With r2SCAN + T-matrix and Boltzmann transport, we obtain for substitutional Sn on the In site (Sn_{In}) in ZnInGaO4 in #160 (ordered cell, defect charge +1, defect density 1e20 cm⁻³, scattering by free carriers not included) (remark: this method missed its lab check on dopants that give free carriers; the defect's scattering is probably a little low; the real, disordered material conducts heat much less well) an avg. phonon-defect relaxation rate 1/τ_def (f = 0.5 THz) of 0.0028 ns⁻¹, an avg. phonon-defect relaxation rate 1/τ_def (f = 1 THz) of 0.038 ns⁻¹, an avg. phonon-defect relaxation rate 1/τ_def (f = 1.5 THz) of 0.16 ns⁻¹, an avg. phonon-defect relaxation rate 1/τ_def (f = 2 THz) of 0.45 ns⁻¹, an avg. phonon-defect relaxation rate 1/τ_def (f = 3 THz) of 28 ns⁻¹ and an avg. phonon-defect relaxation rate 1/τ_def (f = 4 THz) of 9.3 ns⁻¹.
Calculations on gaseous AlF2Cl⁺ (doublet, cation of: chlorodifluoroaluminium) with ωB97X-D3(BJ) yield a harmonic vibrational frequency of mode 1 of 6 (ascending order) of 88 cm-1, a harmonic vibrational frequency of mode 2 of 6 (ascending order) of 184 cm-1, a harmonic vibrational frequency of mode 3 of 6 (ascending order) of 212 cm-1, a harmonic vibrational frequency of mode 4 of 6 (ascending order) of 363 cm-1, a harmonic vibrational frequency of mode 5 of 6 (ascending order) of 773 cm-1 and a harmonic vibrational frequency of mode 6 of 6 (ascending order) of 1096 cm-1.
With rev-vdW-DF2, we obtain for CH3CO/Ru(10-15) a minimum adsorbate–surface C–Ru distance of 2.07 Å, a minimum adsorbate–surface O–Ru distance of 2.06 Å, an adsorbate C–H bond length of 1.10 Å, a d_C–C of the adsorbed species of 1.50 Å and an adsorbate C–O bond length of 1.34 Å.
Calculations on the reaction Ni(CH2CHCH2)(Cp)* → Ni(CH2CCH2)(Cp)* + H* on Si-terminated NiSi2(111) with harmonic transition-state theory on RPBE//rev-vdW-DF2 (remark: only an estimate, as no saddle converged) yield a log10(kf/s⁻¹) at 200 °C of 3.8, a log10(kf/s⁻¹) at 300 °C of 5.6, a log10(kf/s⁻¹) at 400 °C of 6.8, a log10 of the reverse rate constant in s⁻¹ at 300 °C, per site at unit coverages of 3.9 and a log10 of the reactive uptake coefficient per gas-surface collision at T = 300 °C of -9.2.
Calculations on Ca-substituted m-phase HfO2 (P21/c) with a Ca cation fraction of 3.12% and a compensating O-vacancy fraction of 1.56% (on a (001) polar-phase template at +2% epitaxial strain, in its own energetically favored orientation, one Hf31CaO63 quasirandom configuration) with HSE06 on r2SCAN+rVV10 geometries (remark: not checked against measurements) yield a highest occupied state relative to that of the polar Pca2_1 film (anion alignment) of 0.07 eV and a conduction-band offset relative to the polar Pca21 film (anion-aligned) of 0.32 eV.
Calculations on KSn2 in #194 (relaxed using the r2SCAN functional) with LAK yield a mean Fermi velocity vF of 9.00 ×10⁵ m/s.
With rev-vdW-DF2, we obtain for CH2CHCH/Rh(211) a minimum adsorbate–surface C–Rh distance of 2.02 Å, an adsorbate C–H bond length of 1.10 Å and a length of the longest C-C bond within the adsorbed species of 1.45 Å.
With ωB97M-V/SMD//B3LYP-D4, we obtain for the second transition state in the aqueous cleavage of the Si-Si bond of Si(SiH3)2(OH)-SiH3 (a cluster model of silicon) by water (6 further explicit waters, in pure water, associative path; at this point: Si-Si breaks and H transfer) a Wiberg bond index of the Si–Si bond to the leaving group of 0.42, an IAO atomic charge at the Si centre of 0.89 e and a charge of the departing Si atom in the intrinsic atomic orbital basis of -0.08 e.
Calculations on Zn-site Sn with added H close to the a-Al2O3/a-InGaZn4O7 interface (z = 2.3 Å into amorphous InGaZn4O7, with z = 0 at interface 1) with r²SCAN (remark: one site in one model; this method missed its lab check) yield a length of the O-H bond, charge +3 of 0.988 Å, a ν̃_harm(O-H), charge state +3 of 3246 cm-1, an anharmonically corrected O-H stretching frequency, q = +3 of 2922 cm-1, a harmonic O-D stretch wavenumber at charge state +3 of 2363 cm-1 and an anharmonic O-D stretch wavenumber at charge state +3 of 2194 cm-1.
Calculations on solid Sn(C7H15N2O)2 (C7H15N2O has SMILES CN(C)C([O-])=NC(C)(C)C) (molecular crystal, sp. gr. P-1, Z(primitive) = 2) with r2SCAN+rVV10//rev-vdW-DF2 (remark: the same calculation in rev-vdW-DF2 missed its lab check on differences between like compounds) yield a magnitude of the static lattice energy (vibrations neglected) of 132.2 kJ/mol and an enthalpy of sublimation at 298 K of 127.1 kJ/mol.
With HSE06-D3(BJ)//r2SCAN+rVV10, we obtain for the reaction O-H* + AlMe3 → O-AlMe2* + CH4 (AlMe3 = trimethylaluminium) on methylated amorphous SiO2 (a model of SiOCH), with 2.8 Si-CH3 and 1.4 OH per nm² (1.45 nm² cell) (remark: r2SCAN+rVV10 missed its lab check on barriers; one patch of a glass that a learned potential made; the slab may have a lower form) an energy barrier with respect to the adsorbed state of 0.39 eV and a saddle-point energy relative to the isolated reactants of -0.64 eV.
Calculations on Br-covered TiN(100) at a coverage of 2.8 Br atoms/nm², starting from the clean surface (surface unit cell of 0.71 nm²) with r2SCAN+rVV10 (remark: from a provisional projection) yield an avg. ICOHP (Ti–N back bonds, intact), before modification, surface Ti binding 1 added Br of -3.52 eV and a post-modification mean ICOHP of surviving back bonds to N at surface Ti bonded to 1 added Br of -3.05 eV.
Calculations on the gas-phase reaction Sb(NiPr2)3 → SbH(NiPr2)2 + iPrN=CMe2 with transition-state theory on r2SCAN-D4//PBE0-D3(BJ) (remark: not checked against measurements) yield a decadic logarithm of k∞ in s⁻¹ at a temperature of 200 °C of -8.4, a decadic logarithm of k∞ in s⁻¹ at a temperature of 300 °C of -4.6 and a decadic logarithm of k∞ in s⁻¹ at a temperature of 400 °C of -1.9.
With RPBE + Boltzmann transport with electron-phonon scattering, we obtain for L12 Zr3Al (remark: the same calculation in r2SCAN missed its lab check on Hall coefficients for a constant mean free path; the functionals disagree on the Hall coefficient's sign) a weak-field ordinary Hall coefficient at 295 K of 0.946 ×10⁻¹⁰ m³/C and a phonon-limited μH(295 K) of 2.7 cm² V⁻¹ s⁻¹.
With a collision-limit estimate on ωB97M(2)//PBE0-D3(BJ), we obtain for the gas-phase reaction Si(SiH3)Cl3 → Si(SiH3)Cl2 + Cl (remark: not checked against measurements) a log10 of the upper limit to the high-pressure-limit rate constant (s⁻¹) at 200 °C of -32.0, a log10 of the upper limit to the high-pressure-limit rate constant (s⁻¹) at 300 °C of -23.4 and a log10 of the upper limit to the high-pressure-limit rate constant (s⁻¹) at 400 °C of -17.3.
With ωB97M-V//ωB97X-D3(BJ), we obtain for gaseous ZnF2 (name: zinc difluoride) a F 2p contribution to the hole orbital after ionisation without geometry relaxation of 91 %, a Zn 3d contribution to the hole orbital after ionisation without geometry relaxation of 8 % and an RMS radius of the vertically ionized orbital of 1.8 Å.
With HSE06 ΔSCF on r2SCAN geometries, we obtain for a Ga atom (neighbours O at 1.81, 1.84 and 1.87 Å; H at 1.58 Å; nearest metal Zn at 2.93 Å; 1.58 Å from the defect) at interstitial H (charge -1; as H on metal; nearest metals Ga at 1.6 Å, Ga at 2.0 Å, Zn at 2.6 Å, Zn at 3.1 Å and In at 3.3 Å) in amorphous In-Ga-Zn oxide (In:Ga:Zn = 2:1:3) (remark: not checked against measurements; a learned potential made the glass; usually not the lowest form at this charge; without the cell's charged background, about 0.2 eV higher per unit of positive charge) a ΔEB(Ga 2p) with respect to the pristine-film Ga average of -0.27 eV.
Calculations on bis(ethylcyclopentadienyl)ruthenium adsorbed on a full inhibitor layer of (dimethylamino)trimethylsilane (bound by SiMe3(NMe2) + H* → SiC3H9* + C2H7N; 2.5 per nm²), less one molecule per cell, on disordered RuO2 layer on Ru(0001), with 3.8 OH per nm² (a model of ruthenium's native oxide) (1.57 nm² cell) with transition-state theory on r2SCAN+rVV10 (remark: not checked against measurements; one patch of a glass that a learned potential made; with estimated vibrations) yield an Arrhenius E_des for intact molecular desorption at 250 °C of 0.79 eV, a log10(A_des / s⁻¹) for molecular desorption at 250 °C of 18.2, a base-10 logarithm of the rate constant for desorption of the intact molecule in s⁻¹ at 150 °C of 8.8, a base-10 logarithm of the rate constant for desorption of the intact molecule in s⁻¹ at 250 °C of 10.6 and a base-10 logarithm of the rate constant for desorption of the intact molecule in s⁻¹ at 350 °C of 11.8.
Calculations on the [Zr(C3H2O4)(OH)3(H2O)]⁻ anion in water (distorted octahedral, singlet, ligand bound by 2 carboxyl O; ligand, in any protonation state: malonate) with B3LYP-D4/C-PCM with no outer waters yield a minimum Zr–O_carboxyl bond distance of 2.164 Å, a maximum Zr–O(carboxyl) bond distance of 2.174 Å, a shortest Zr–OH bond length of 2.010 Å, a largest Zr–O(hydroxido) bond distance of 2.018 Å and a Zr–OH₂ distance of 2.396 Å.
With rev-vdW-DF2, we obtain for the reaction between adsorbed Si3H8 and one chlorine adatom giving surface-bound SiH3SiH2SiH2 and HCl on the Si-terminated (011) face of MnP-structured RhSi (axes chosen so that b < a < c) (remark: not checked against measurements) a reaction energy for separately adsorbed reactants and products of 0.13 eV.
With r²SCAN, we obtain for a Zn atom (bonded to 4 O; 3.83 Å from the defect) at an O vacancy holding one H (charge +1; as H on metal; the missing O was bonded to 1 In, 1 Ga and 2 Zn; nearest metals Ga at 1.7 Å, Zn at 2.1 Å, Zn at 2.3 Å, In at 2.8 Å and Ga at 3.5 Å) in amorphous In-Ga-Zn oxide (In:Ga:Zn = 1:3:2) (remark: not checked against measurements; a learned potential made the glass; without the cell's charged background, about 0.2 eV higher per unit of positive charge; with the core hole its sign may differ) an initial-state ΔBE(Zn 1s) vs. the Zn mean in the defect-free film of 0.01 eV and an initial-state ΔBE(Zn 1s) vs. the same atom without the defect of 0.24 eV.
Calculations on a free-standing 1.86 nm thick (111) film of Cu in Fm-3m (9 atomic layers, with 9 F atoms/nm² adsorbed in an ordered layer on the top face, 300 K, current along [10-1]) with r²SCAN (remark: not checked against measurements) yield a width-normalized ballistic conductance of 21.0 G₀/nm, a Sharvin conductance per unit area of 0.878 ×10¹⁵ S/m², a conductance per unit cross section relative to bulk in the ballistic limit of 0.747, a conductivity ratio σ/σ_bulk assuming equal, constant relaxation times of 0.584 and a ballistic conductance relative to the clean film along the same crystal direction of 0.740.
Calculations on the gas-phase reaction [GaH2(OEt)]2 → 2 GaH2(OEt) with ωB97M(2)//PBE0-D3(BJ) (remark: not checked against measurements) yield an enthalpy of dissociation at 298 K of 193.5 kJ/mol.
With r2SCAN-D4//ωB97X-D3(BJ), we obtain for the gas-phase dissociation SiMeI → SiMe + I (remark: not checked against measurements) a BDE at 0 K of 3.08 eV.
Calculations on substitutional Ag on the Zr site (Ag_{Zr}) in polar orthorhombic ZrO2 with DD-RSH-CAM yield an Ag–O nearest-neighbour bond length for charge -2 of 2.09 Å, a displacement of Ag from the lattice site in charge state -2 of 0.18 Å, an Ag–O nearest-neighbour bond length for charge -3 of 2.21 Å and a displacement of Ag from the lattice site in charge state -3 of 0.10 Å.
With r²SCAN, we obtain for an O atom (bonded to 2 Ga and 2 Zn; 3.59 Å from the defect) at interstitial H (charge +1; as a hydroxyl; nearest metals Zn at 2.6 Å, Zn at 2.7 Å, Zn at 2.8 Å, Zn at 3.0 Å and Zn at 3.0 Å) in amorphous GaZnO_x (Ga/Zn = 1/5) (remark: not checked against measurements; a learned potential made the glass; includes a lasting rearrangement of the glass; without the cell's charged background, about 0.2 eV higher per unit of positive charge; with the core hole its sign may differ) an initial-state ΔBE(O 1s) vs. the O mean in the defect-free film of 1.09 eV and an initial-state ΔBE(O 1s) vs. the same atom without the defect of -0.05 eV.
Calculations on one Ag atom on free-standing monolayer h-BN with a six-atom hole (one ring) whose 6 rim atoms each carry one H (where it lands, in a periodic sheet of 72 atoms) with r2SCAN+rVV10 yield a HOMO level, with the atom-side vacuum level as zero of -4.52 eV and an E_LUMO − E_vac (atom side) of -3.38 eV.
Calculations on wurtzite-type GaN with magnesium substituted on 6.25% and molybdenum on 2.08% of the cation sites (cell and ions relaxed to zero stress, single Ga44Mg3MoN48 SQS cell) with r²SCAN (remark: not checked against measurements) yield a square of the thickness-mode electromechanical coupling factor kt of 1.6 %.
Calculations on H* + MoO(OH)* → H2O* + MoO* on Si-terminated tetragonal MoSi2(112) with harmonic transition-state theory on optB88-vdW//rev-vdW-DF2 (remark: the same calculation in rev-vdW-DF2 missed its lab check on barriers; the saddle is only one stage's, and another may be higher; DFT didn't follow the whole path) yield a log₁₀(k1/s⁻¹), forward step, per site with θ = 1 for each adsorbed reactant, T = 200 °C of -4.1, a log₁₀(k1/s⁻¹), forward step, per site with θ = 1 for each adsorbed reactant, T = 300 °C of -1.2, a log₁₀(k1/s⁻¹), forward step, per site with θ = 1 for each adsorbed reactant, T = 400 °C of 0.8 and a log10 of the reverse rate constant in s⁻¹ at 300 °C, per site at unit coverages of 10.0.
Calculations on the reaction [C2H3O2]* + Hf(NMe2)4 → NMe2* + [C2H3O2]Hf(NMe2)3* (Hf(NMe2)4 = tetrakis(dimethylamido)hafnium) at a full inhibitor layer of acetic acid (bound by AcOH → C2H3O2* + ½ H2; 6.8 per nm²) on clean cobalt (0001) surface (1.47 nm² surface unit cell) with rev-vdW-DF2//r2SCAN+rVV10 (remark: not checked against measurements; from a constrained structure, not a true saddle) yield a saddle-point energy relative to the isolated reactants of 2.69 eV and an energy barrier with respect to the adsorbed state of 3.26 eV.
Calculations on La on a lattice site (La_{C}) in C in #227 (charge state +1) with HSE06 (remark: from a small supercell, whose images affect the defect strongly) yield an on-site IFC of La (softest axis) of 33.3 eV/Å², a middle eigenvalue of the on-site force-constant matrix of La of 33.3 eV/Å² and an on-site IFC of La (stiffest axis) of 84.6 eV/Å².
With r2SCAN + T-matrix and Boltzmann transport, we obtain for substitutional In on the Al site (In_{Al}) in AlN (direction-averaged, at a neutral defect density of 1e20 cm^-3) (remark: this method missed its lab check) a lattice thermal conductivity suppression (1 − κL/κL,0) at 300 K of 60 % and an additional thermal resistivity at 300 K of 4.3 m K/kW.